## trigonal Hg2 Mg1 S4 Zn1 [P3m1], P3m1 configuration, 10% heteroatomic pairs
PBE+D3(BJ) results
remark: doubtful: it includes the strain energy of another functional's geometry
E − E(P3m1 order, 40% unlike pairs): -1.637 meV atom⁻¹

## hexagonal Mo1 S2 Se2 W1 [P-6m2], +1% biaxial strain parallel to (0001)
rev-vdW-DF2 results
atomic volume: 19.8 Å3/atom

## Hf4ZrSe10, sheet
LDA results
electron affinity χ: 5.33 eV

## ZrVN2 [P4/mmm]
PBEsol results
theoretical density: 6.799 g/cm^3
nearest-neighbor distance averaged over all atoms: 2.182 Å
a: 3.085 Å
unit cell dimension c: 4.366 Å
average of the 6 shortest interatomic distances from the V site: 2.182 Å

## cubic In1 Si1 [Fm-3m]
PBE results
E<sub>f</sub>: 0.43 eV/atom

## trigonal C1 Nb1 P2 Ti2 [P3m1]
SevenNet-l3i5 (machine-learned potential) results
elastic constant C<sub>44</sub>: 102.6 GPa
Poisson's ratio from the Hill-averaged bulk and shear moduli: 0.313
polycrystalline P-wave velocity: 6.957 km s⁻¹
transverse sound velocity v<sub>t</sub> of the polycrystalline aggregate: 3.630 km s⁻¹
elastic Debye temperature θ<sub>D</sub>: 504.3 K

## CdZn5S3Se3 [Cm], -1.5% biaxial strain in the (001) plane
PBE results
electron effective mass m*: 0.13 mₑ

## orthorhombic Nb1 O8 Ti3 [Pmm2], -1.2% biaxial strain parallel to (010)
r²SCAN results
atomic volume: 17.3 Å3/atom